Crystal; Space group; Case; Method; Remark; Result
monoclinic HfO2; P21/c; Sc on Hf's site next to Si on Hf's site, charge -1, C1 symmetry, local vibrational mode: the highest of 2, mainly a stretch of O-Si; HSE06 at r²SCAN's lattice; its lab check passed, but had no case like this; harmonic frequency 966 cm⁻¹
a-InGaZnO4 obtained at a quenching rate of 3 K ps⁻¹; -; "O atom (bonded to 2 In and 1 Ga; 3.21 Å from the defect) at interstitial H (charge -1; as a hydroxyl; nearest metals Ga at 2.5 Å, Zn at 2.5 Å, In at 2.6 Å, In at 2.6 Å and Zn at 3.3 Å)"; HSE06 on r²SCAN geometries; "such values missed their lab check; a learned potential made the glass; it may ionize in a larger cell; metals trap two of the electrons, and in HSE06 such forms are almost never as stable as charge +1"; ¹⁷O quadrupolar coupling constant C_Q 4.63 MHz
hcp Ru asymmetric 70° GB (10 -6 -4 1)/(8 -6 -2 -9) with interstitial C; -; site 2 of 94, sorted from most to least stable with an ML potential, 0.99 solute atoms nm⁻²; DFT-PBEsol; not checked against measurements; binding energy relative to the solute's most stable bulk Ru site, negative when bound -1.71 eV
low quartz (silicon(IV) oxide); -; carbon-hydrogen pair (C(O)–H(i)), global-minimum configuration found for each charge state; DFT-HSE06; "the supercell may bias an open shell's anisotropy; not checked against measurements"; "thermodynamic transition level ε(0/-1) relative to the valence band maximum at a hydrostatic volumetric strain of -1.5% 5.142 eV; thermodynamic transition level ε(0/-1) relative to the valence band maximum at a hydrostatic volumetric strain of +1.5% 5.119 eV; ε(0/-1) − E_VBM at -2% biaxial (001) strain 5.177 eV; ε(0/-1) − E_VBM at +2% biaxial (001) strain 5.061 eV; thermodynamic transition level (0/-1) relative to the valence band maximum, uniaxial stress along [100] giving -1% strain, energetically preferred orientation 5.150 eV; thermodynamic transition level (0/-1) relative to the valence band maximum, uniaxial stress along [100] giving +1% strain, energetically preferred orientation 5.110 eV"
β-gallium sesquioxide; No. 12; magnesium-hydrogen pair (Mg(Ga)–H(i)), charge +1, spin 1/2, on the Ga site with 6 O at a mean 2.00 Å, about C1 symmetry, nucleus: Ga with 6 O at 1.93 to 2.11 Å, 2.11 Å from the atom with the most spin; PBEsol on HSE06 geometries; -; "⁶⁹Ga quadrupole coupling constant 15.4 MHz; Voronoi spin population of the atom -0.005 electrons"
[Mn(C6H5N3)(H2O)5]2+ cation in aqueous media; -; "octahedral, sextet, ligand bound by 1 ring N, protonated at ring N; ligand, in any protonation state: benzotriazole"; ωB97M-V/SMD//B3LYP-D4 with no outer waters; -; "q_IAO(Mn) 1.46 e; intrinsic atomic orbital charge on the benzotriazole ligand 0.12 e; ⟨q_IAO⟩ of the H₂O ligands 0.08 e; max q_IAO(H) 0.435 e; spin population on Mn 4.81"
Al0.67Sc0.33N, layered hexagonal, buckling suppressed by constraint, Ga dopant on 8.33% of cation sites; -; film constrained in plane to the (0001) net of the wurtzite phase, equibiaxial strain -2%, alloy modeled by one Al28Sc16Ga4N48 SQS; DFT (LDA); not checked against measurements; energy referenced to the wurtzite film 347.0 meV per formula unit
pristine W(110); -; "tetrakis(dimethylamido)hafnium adsorbed on a full inhibitor layer of iodoethane (bound by EtI → C2H4* + I* + ½ H2; 2.7 per nm²), less one molecule per cell,, 1.48 nm² of surface per supercell"; rev-vdW-DF2//r²SCAN+rVV10; "not checked against measurements; the reference layer relaxed to a lower form"; molecular adsorption energy (negative if bound) -0.85 eV
Si(110) surface with each topmost Si atom bonded to one H atom; -; etch step (*Si)(*SiH)2SiH + HF(g) → (*Si)(*SiH)SiHF + *SiH2 (HF breaking the Si-Si chain bond), simulation box with 1.25 nm² in-plane area; RPBE//r²SCAN+rVV10; r2SCAN+rVV10 missed its lab check on barriers; "E(TS) − E(adsorbed reactants) 1.97 eV; TS energy relative to isolated reactants 1.97 eV; reverse activation barrier 1.66 eV"
bare Mo(110); -; "tricarbonyl(cycloheptatriene)molybdenum adsorbed on a full inhibitor layer of (dimethylamino)trimethylsilane (bound by SiMe3(NMe2) → SiC5H14N* + ½ H2; 2.0 per nm²), 1.54 nm² cell"; rev-vdW-DF2//r²SCAN+rVV10; "not checked against measurements; it binds more strongly between the inhibitors"; molecular adsorption energy (negative if bound) -0.50 eV
amorphous Si3N4 with surface densities of 4.3 NH2 and 4.3 NH per nm²; -; "reaction N-H* + HfCl4 → N-HfCl3* + HCl at a full inhibitor layer of 1,2,4-triazole (bound by triazole + NH2* → C2H2N3* + NH3; 3.4 per nm²), less one molecule per cell,, 1.16 nm² of surface per supercell"; r²SCAN+rVV10; "an unconfirmed saddle; one patch of a glass that a learned potential made; the slab has a lower form"; "transition-state Hf–N distance (reacting atoms) 2.13 angstrom; reacting N-H distance at the transition state (shorter of two) 2.44 angstrom; longer of the two N-H distances involved in the reaction at the transition state 5.94 angstrom; transition-state Hf–Cl distance (reacting atoms) 4.11 angstrom; transition-state H–Cl distance (reacting atoms) 1.29 angstrom"
the aqueous half-reaction [Mn(NH3)3(H2O)3]³⁺ + e⁻ ⇌ [Mn(NH3)3(H2O)3]²⁺; -; -; PBE0-D3(BJ)/SMD//B3LYP-D4 with 12 explicit outer waters; the method's mean absolute error on like measurements is 0.19 V; standard reduction potential vs. SHE 1.12 V
the reaction CCO* → C2* + O* on Cu(111); -; -; RPBE//rev-vdW-DF2; -; activation barrier relative to the adsorbed reactant 3.50 eV
gas-phase reaction V(NiPr2)4 → V(NHiPr)(NiPr2)3 + propene; -; -; PBE0-D3(BJ); -; "imaginary frequency of the transition state (absolute value) 898 cm⁻¹; breaking C-H bond length in the transition state 1.690 angstrom; breaking N-C bond length in the transition state 1.536 angstrom; forming N-H bond length in the transition state 1.143 angstrom"
AgRbF3; No. 140; r2SCAN-optimized geometry; DFT-HSE06; -; "ballistic conductance per unit area across the (001) plane 0.265 ×10¹⁵ S/m²; ballistic conductance per unit area across the (100) plane 0.158 ×10¹⁵ S/m²; ballistic conductance per unit area across the (110) plane 0.150 ×10¹⁵ S/m²; ballistic conductance per unit area across the (101) plane 0.219 ×10¹⁵ S/m²; ballistic conductance per unit area across the (111) plane 0.196 ×10¹⁵ S/m²"
isolated N atom on suspended monolayer h-BN with one B monovacancy; -; -; HSE06-D3(BJ) on r²SCAN+rVV10 geometries; "r2SCAN+rVV10 missed the one such barrier measured; only between two bound sites, not for getting free; leaving the opening costs more; changing places with one of the sheet's atoms may be far easier; partly strain, at r2SCAN+rVV10's lattice constant"; energy barrier for passing through the sheet from the landing site 0.58 eV
gaseous Sn(NCO)4; -; name: tetrakis(isocyanato)tin; binary-encounter-Bethe (BEB) theory on Hartree-Fock orbitals with an ωB97M-V threshold; not checked against measurements; "maximum total electron-impact ionization cross section 17.7 Å²; electron energy E_max at peak ionization cross section 95 eV"
gaseous nPrOH; -; name: 1-propanol; CCSD(T)//ωB97X-D3(BJ); -; "first vertical ionization energy 10.72 eV; first adiabatic ionization energy 9.94 eV"